{"compound": "BaB2SiTe6", "space_group": "P1, no. 1", "method": "HLE17", "remark": "doubtful", "effective mass of electrons [m_0]": 1.12}